{"formula": "C24H20Mn3N10O10", "sg": "P-1", "xc": "r2SCAN+rVV10", "effective mass of electrons [m₀]": 7.10}
{"formula": "ErMn4Al8", "sg": "I4/mmm, #139", "xc": "r2SCAN", "remark": "4f moments left out", "logarithmic volume derivative of the magnetic moment": 1.47, "bulk modulus (K) [GPa]": 97.0}
{"formula": "Mg2Al2Te5", "sg": "P-3m1", "xc": "HSE06", "computed VBM–CBM gap [eV]": 1.4}
{"formula": "La6RhPt5", "sg": "C2/m, #12", "xc": "r2SCAN", "computed VBM–CBM gap [eV]": 0.0}
{"formula": "NaScP2O7", "sg": "P21/c", "xc": "r2SCAN", "effective mass of electrons [m₀]": 18.00}
{"formula": "Cs3Bi7Se12", "sg": "Cm", "xc": "r2SCAN+rVV10", "elastic tensor component C11 [GPa]": 51.9, "elastic tensor component C12 [GPa]": 15.6, "elastic tensor component C13 [GPa]": 23.7, "elastic tensor component C22 [GPa]": 65.6, "elastic tensor component C23 [GPa]": 22.1, "elastic tensor component C33 [GPa]": 47.1}
{"formula": "LiCmCu2P2", "sg": "P-3m1, #164", "xc": "r2SCAN", "Cu–P nearest-neighbor distance [Å]": 2.35, "Li–Cu nearest-neighbor distance [Å]": 2.54, "Cm–P nearest-neighbor distance [Å]": 2.91}
{"formula": "Ba2CaCl6", "sg": "Immm, #71", "xc": "r2SCAN+rVV10", "mean Bader atomic volume of barium [Å³]": 26.0, "mean Bader atomic volume of calcium [Å³]": 14.1, "mean Bader atomic volume of chlorine [Å³]": 32.1}
{"formula": "ordered Rb0.5K0.5InCl2", "sg": "P2/m, #10", "xc": "r2SCAN+rVV10", "effective mass of electrons [m₀]": 0.51}
{"formula": "Ag3Fe(AsO4)2", "sg": "C2/m", "xc": "r2SCAN+U", "EFG V_zz (Fe) [×10²¹ V/m²]": 2.93, "Fe-site field-gradient asymmetry parameter": 0.51, "EFG V_zz (As) [×10²¹ V/m²]": 2.10, "As-site field-gradient asymmetry parameter": 0.32, "magnitude of C_Q(As) [MHz]": 15.8, "highest As NQR frequency [MHz]": 8.02}
{"formula": "WRuPd", "sg": "Cmcm, #63", "xc": "r2SCAN", "Im ε_inter at ħω = 0.5 eV": 63, "Im ε_inter at ħω = 0.75 eV": 50, "Im ε_inter at ħω = 1 eV": 58, "Im ε_inter at ħω = 1.25 eV": 48, "Im ε_inter at ħω = 1.5 eV": 45, "Im ε_inter at ħω = 2 eV": 37}
{"formula": "PaInPb2", "sg": "P4/mmm, #123", "xc": "r2SCAN", "magnitude of the Pa spin magnetic moment with spin-orbit coupling [μB]": 0.98}